DFT (PBEsol) predicts that Ge2La2ScZr (Immm, #71) (at 8 GPa) (remark: without LO-TO splitting) has a maximum zone-center phonon frequency (no LO-TO splitting) of 275 cm-1.

HSE06 hybrid DFT predicts that cadmium telluride (Pnma, #62) has a calculated band-gap energy of 1.19 eV. In experiments on CdTe (F-43m), the band gap is 1.45 eV (bulk).

HSE06 hybrid DFT gives Li2Ta3 (I4/mmm, #139) a DOS near E_F (about ±0.4 eV) of 0.572 states/eV per atom.

PET-MAD-S 1.6 (machine-learned potential) predicts that HfSi5C4Ge2 (P3m1) has a volume of 14.2 Å^3/atom.

B1WC predicts that AlIn2N3 (P3m1, #156) (at 15 GPa) has a calculated band-gap energy of 1.65 eV.

r2SCAN meta-GGA predicts that Hf3Nb2Sc (P-62m, #189) has a c-axis resistivity–mean free path product of 14.25 10⁻¹⁶ Ω m².

N12 predicts that CaF2 (Fm-3m) (+3% biaxial strain in the (110) plane) has an elastic strain energy of 8.653 meV per atom and a half-trace of the in-plane stress tensor (compression negative) of 3.978 GPa.

SOGGA predicts that C2Si2TaTi3 (Pmm2, #25) has a formation energy per atom of -0.33 eV/atom.